DFT results

compound; case; method; remark; lower limit of log10 of the uptake rate on O-covered Mo over that on SiOCH at 350 °C
Mo(110), with half a layer of O in threefold hollows (2×1) versus methylated amorphous SiO2 (a model of SiOCH), with 2.8 Si-CH3 and 1.4 OH per nm²; initial uptake of tricarbonyl(2,3-dimethylbutadiene)ruthenium with no inhibitor, precursor at 10 Pa; transition-state theory on optB88-vdW//r²SCAN+rVV10 (no better than guessing on published processes); "r2SCAN+rVV10 missed its lab check on sticking probabilities; first steps on ideal surfaces, not a film's selectivity; one patch of a glass that a learned potential made; the limits are for a further step that takes 1 s or no time; the slab may have a lower form; this approach missed its lab check on selectivity; uptake on O-covered Mo may be too high; uptake on SiOCH may be too low"; 3.6